ClCuMgP (I4̄m2) | DFT (LDA) | theoretical band gap: 0.00 eV
GaN, same cell size and shape as AlN | DFT (LDA) | mean high-frequency relative permittivity: 5.412 | orientationally averaged refractive index in the long-wavelength limit: 2.326 | birefringence (ne − no): 0.019; vs measured: unstrained GaN (hexagonal, P63mc): electronic permittivity 5.35 (298 K); unstrained GaN (wurtzite, P63mc): refractive index 2.4 (at 555 nm, 300 K)
cubic CsPbBr3 (Pm-3m) | GW (G0W0 from PBE) | theoretical direct band gap: 2.540 eV
GaNbO₄ (P2₁/c) | DFT-PBE (remark: doubtful: it includes the strain energy of another functional's geometry) | E_form: -2.07 eV atom⁻¹
B2 RhY (Pm3̄m), under 2 GPa | DFT (LDA) (remark: without LO-TO splitting) | highest-frequency Γ mode without LO–TO splitting: 153 1/cm
NZr (P6₃/mmc) | PW91 (remark: without LO-TO splitting) | highest-frequency Γ mode without LO–TO splitting: 623 1/cm
simple cubic Bi (Pm-3m) | DFT (r2SCAN) | N(E) within ~0.2 eV of EF: 0.533 states/eV per atom | average Fermi velocity: 17.67 10⁵ m/s | Hill-averaged shear modulus GH: 20.17 GPa | VRH-averaged elastic modulus E: 53.46 GPa | elastic constant C11: 130.4 GPa | elastic constant C12: 11.21 GPa; vs measured: Bi (R-3m): shear modulus 11.8 GPa (291 K), Young's modulus 31.7 GPa (in tension)
BCoPt (Ima2), same cell size and shape as CoNiB | PW91 | N(E) within ~0.2 eV of EF: 0.657 states/eV per atom